{"compound": "tetragonal ordered Cd₀.₅Hg₀.₅S", "space_group": "P4̄m2", "method": "LDA", "remark": "doubtful: it includes the strain energy of another functional's geometry", "ΔH_mix relative to CdS (F4̄3m) and HgS (F4̄3m) [meV/atom]": 3.189}